formula & space group & case & functional & remark & distance from the S atom to its nearest neighbour, Hf (charge -2) [Å] & displacement of the S atom from the lattice site (charge -2) [Å] & distance from the S atom to its nearest neighbour, Hf (charge -4) [Å] & displacement of the S atom from the lattice site (charge -4) [Å] \\
\hline
HfO2 & P42/nmc & S on O's site & r2SCAN & this charge state isn't settled & 2.39 & 0.43 & 2.40 & 0.32 \\